Calculated properties

monoclinic Sc-Pt-Zn compound Sc<sub>2</sub>Pt<sub>2</sub>Zn<sub>3</sub> [C2/m] by DFT (r2SCAN) → permittivity at 633 nm (ε1) -5.5, permittivity at 633 nm (ε2) 15
BaLaRh4 [F-43m] by DFT (r2SCAN) → permittivity at 633 nm (ε1) -11, permittivity at 633 nm (ε2) 20
orthorhombic Ba-Cu-Ag compound Ba<sub>4</sub>Cu<sub>3</sub>Ag [Pmm2] by DFT (r2SCAN) → permittivity at 633 nm (ε1) -7.2, permittivity at 633 nm (ε2) 9.8
orthorhombic Sr-Ru-Ga compound SrRu<sub>2</sub>Ga<sub>3</sub> [Cmcm] by DFT (r2SCAN) → permittivity at 633 nm (ε1) -5.2, permittivity at 633 nm (ε2) 10